First-principles data

R8 Si [R-3] was studied in PBEsol (remark: doubtful: it includes the strain energy of another functional's geometry), where its relative energy ΔE vs. the lonsdaleite-type polymorph equals 106.6 meV atom⁻¹.
Within LDA, diamond-cubic Ge [Fd-3m] is found to have a relative energy ΔE vs. the lonsdaleite-type polymorph of -17.42 meV atom⁻¹.